tetragonal AuLa2O2 (space group I4/mmm) was studied in r²SCAN, where its occupation n_5d per La atom equals 1.4, its E_F-referenced center of mass of the occupied La 5d partial DOS equals -4.52 eV, its occupation n_4f per La atom equals 0.2, its E_F-referenced center of mass of the occupied La 4f partial DOS equals -4.18 eV, its occupation n_5d per Au atom equals 9.7 and its E_F-referenced center of mass of the occupied Au 5d partial DOS equals -4.41 eV.